HfTiS$_{2}$Se$_{2}$ (space group P2/m, No. 10), on the lattice of HfZrS2Se2 | HSE06+D3(BJ) | calculated band gap 1.04 eV
hafnium silicate (space group Cmmm, No. 65), +2.4% biaxial strain in the (010) plane | AM05 | calculated band gap 1.69 eV; vs expt.: unstrained HfSiO4 (amorphous): band gap = 6.0 eV
Cd$_{2}$Hg$_{4}$Se$_{3}$S$_{3}$ (space group P1, No. 1), +2% biaxial strain in the (010) plane, other dimensions held | DFT (PBEsol) | calculated band gap 0.00 eV
Mg$_{6}$GeO$_{8}$ (space group Fm-3m, No. 225), -1.6% biaxial strain in the (001) plane | DD-r2SCANH | calculated band gap 8.18 eV
ZrTi4Te10 (space group P-3m1) | HISS | calculated band gap 0.00 eV
Na2ZnF4 (space group I4/mmm) | SG4 | calculated band gap 3.85 eV
Ti$_{5}$N$_{4}$ (space group R-3m, No. 166) | DFT (PBEsol) | calculated band gap 0.00 eV
NbPt$_{3}$S$_{8}$ (space group P-3m1, No. 164), +1.2% biaxial strain in the (0001) plane | GFN1-xTB (tight binding) (remark: doubtful: it relaxed to a cell whose proportions differ from the given one's by over 8%) | calculated band gap 0.00 eV
W$_{3}$Al (space group P4/mmm, No. 123) | r2SCAN-L | calculated band gap 0.00 eV
Hf$_{4}$Se (space group Pm-3m, No. 221) | WC | calculated band gap 0.00 eV
GeAs$_{4}$STe$_{6}$ (space group P-3m1, No. 164), +1.5% biaxial strain in the (0001) plane, other dimensions held | SCAN+rVV10 | calculated band gap 0.27 eV
Rh$_{2}$Zn$_{3}$Pt$_{3}$ (space group C222, No. 21) | r2SCAN+SOC | calculated band gap 0.00 eV